DFT results

crystal & space group & system & functional & remark & result \\
\hline
IrNi$_{2}$Ag & R$\bar{3}$m & - & r²SCAN & - & computed band gap 0.0 eV \\
Ga$_{3}$Al$_{5}$Sb$_{8}$ & R3m & - & PBEsol & - & bulk modulus 53 GPa \\
W$_{3}$Mo$_{5}$ & Im$\bar{3}$m & - & vdW-DF3-opt1 & doubtful: it includes the strain energy of another functional's geometry & formation energy 0.0 eV/atom \\
Ba$_{3}$In$_{2}$As$_{3}$P & C2 & - & HSE06 & - & computed smallest direct gap 1.501 eV \\
ZrRh$_{2}$Ni & P4/mmm & - & r²SCAN & - & density 10.22 g/cm³; mean distance to the nearest neighbour 2.714 Å; lattice constant a 3.928 Å; lattice constant c 3.745 Å; mean distance from the Zr site to its 12 nearest neighbours 2.735 Å \\
Ca$_{2}$Co$_{4}$B$_{4}$ON & Cmmm & - & CHGNet 0.3.0 (machine-learned potential) & without LO-TO splitting & highest zone-center phonon 1062 cm-1 \\
Cd2Mg5Se7 & R3m & - & Hartree-Fock & - & computed band gap 8.7 eV \\
Cs$_{5}$CuO$_{2}$Te & P4/mmm & pressure: 1.5 GPa & LDA & - & computed band gap 0.6 eV \\
Fe$_{6}$ZnGe & P4/mmm & +0.8% biaxial strain parallel to (001) & SevenNet-0 (machine-learned potential) & - & energy relative to the unstrained cell 0.605 meV/atom; mean in-plane stress, positive in tension 0.962 GPa \\
LiAg2Ga3O6 & C2/m & - & MACE-MPA-0 (machine-learned potential) & - & volume 12 Å³/atom \\
Hf$_{3}$SSe$_{4}$Te & P3m1 & [11$\bar{2}$0] axis strained uniaxially by +0.5% & LDA+SOC & - & density of states within about 0.2 eV of the Fermi level 0.189 states/eV per atom \\
HfZrMn$_{4}$ & F$\bar{4}$3m & ε = +1% along [110], all other strain components zero & TM & - & magnetic moment 0.5 μB/atom \\